Task: estimate the HISS result for interstitial H near the interface of Al2O3 on As-terminated In0.5Ga0.5As(001) (Al2O3/In0.5Ga0.5As(001) interface 2, lower As-terminated In0.5Ga0.5As face, 1.6 Å away on the In0.5Ga0.5As side, coordinated by 1 As (q = +1) or 1 As (q = -1)) (remark: one site in one model; a metastable level in HSE06; not converged with the cell's size; the same calculation in HSE06 missed its lab check).
Answer: transition level above valence band of In0.5Ga0.5As (0/-1) 0.64 eV